First-principles data

SiCl2 adsorbed on Mo(111)
functional: detailed balance with unit sticking on r2SCAN+rVV10//rev-vdW-DF2
remark: the same calculation in rev-vdW-DF2 missed its lab check on binding energies; some starts fell apart, so it may be short-lived
log10 of the desorption rate constant in s⁻¹ at 200 °C: -23.4
log10 of the desorption rate constant in s⁻¹ at 300 °C: -16.4
log10 of the desorption rate constant in s⁻¹ at 400 °C: -11.5

Ni(CH2CHCH2)Cp adsorbed on Ni/Si-terminated NiSi(010) (axes b < a < c)
functional: detailed balance with unit sticking on rev-vdW-DF2
remark: this method missed its lab check on binding energies
log10 of the desorption rate constant in s⁻¹ at 200 °C: -4.1
log10 of the desorption rate constant in s⁻¹ at 300 °C: -0.2
log10 of the desorption rate constant in s⁻¹ at 400 °C: 2.5